DFT results

Calculations on a neutral N interstitial in TiVGe (I4/mmm) (30-atom cell, from the pure elements) with SevenNet-l3i5 (machine-learned potential) yield a ΔE_f of -2.84 eV.

Calculations on Sb substituting for S (Sb_S) in cesium iridium sulfide (CsIrS2) (#194) (1 in every 16 substituted) with DFT-LDA yield a computed largest spacing between adjacent energy levels near the Fermi level of 0.935 eV and a computed energy gap between occupied and unoccupied states of 0.000 eV.

Calculations on silver palladium zinc silicide (AgPdZnSi2) (#5) with rev-vdW-DF2 (remark: doubtful: it includes the strain energy of another functional's geometry) yield a ΔE_mix vs. C2/m Pd2ZnSi2 and C2/m Ag2ZnSi2 of 8.944 meV/atom.

Calculations on Nb4NiGa intermetallic (#124) with DFT-LDA yield a density of states N(E) averaged over approximately E_F ± 0.4 eV of 0.876 states/eV per atom.

Calculations on the (110) surface of Y4RuNi3 (P4/mmm) (7.1 Å film) with r2SCAN+rVV10 yield a density of states N(E) averaged over approximately E_F ± 0.2 eV of 0.860 states/eV per atom.

Calculations on a freestanding sheet of magnesium manganese chloride (Mg2MnCl6) (#12) (1 monolayer) with rVV10 yield an E_form of -1.75 eV per atom.

Calculations on Al substituting for Si (Al_Si) (site 5 of 5) in Sn3Si5C6Ge2 (#1) (1 in every 10 substituted) with GGA-PBEsol yield a substitutional energy of -0.98 eV.

With HSE, we obtain for a Ca5Se4Te(001) slab (#87) (9.0 Å thick) a mean nearest-neighbour (NN) spacing of 2.944 angstrom, a film thickness (nucleus to nucleus) of 6.528 angstrom and a smallest interatomic separation of 2.903 angstrom.

Calculations on a (0001) surface slab of Pt3Zn2 intermetallic (approximately 11 Å thick, {111} in cubic notation, with iridium replacing the outermost platinum) with GGA-PBEsol yield a density of states N(E) averaged over approximately E_F ± 0.2 eV of 0.811 states/eV per atom.

With r²SCAN, we obtain for Ta6Fe7 μ phase a magnetization M of 1.03 μB/atom.

Calculations on a neutral interstitial O atom (O_i) in Sc4ZrCu intermetallic (#123) (supercell of 24 atoms) with DFT-LDA yield a density of states N(E) averaged over approximately E_F ± 0.4 eV of 1.285 states/eV per atom.

With r²SCAN, we obtain for a (010) slab of cadmium zinc oxide (CdZnO2) (#36) (6.3 Å thick) a surface energy σ of 1.23 J/m^2.